First-principles data

When the band of the O-H stretch of OH bonded to Si (one mode per cell) at the reacting site after the step O-H* + O-HfI3* → (O)2HfI2* + HI (earlier: HfI4 binds at O-H and loses I as HI) on amorphous SiO$_{2}$ surface model (OH coverage = 4.1 nm⁻²) (1.5 nm² cell) is calculated with rev-vdW-DF2 (remark: such values missed their lab check in r2SCAN+rVV10; one small patch, and a learned potential made the glass; the product may have lower forms), the harmonic wavenumber is 3653 cm^-1.